First-principles data

PBEsol run on tetragonal gallium orthotantalate(110) surface in #141, film thickness 4.5 Å finished: E_surf = 0.96 J/m2
PBE+D3 run on willemite-II trisilicon tetranitride, Ge on the Si site (Ge_Si), site fraction 1/12 (remark: doubtful: it includes the strain energy of another functional's geometry) finished: substitution energy = 2.47 eV